Calculated properties

## In2AlNSb2 (I-4m2)
PET-MAD-S 1.6 (machine-learned potential) results
elastic constant C44: 34.10 GPa
Poisson's ratio (Hill average): 0.328
Vickers hardness (empirical estimate): 3.792 GPa
longitudinal speed of sound in a polycrystal: 4.195 km/s
transverse speed of sound in a polycrystal: 2.123 km/s
elastic Debye temperature: 240.6 K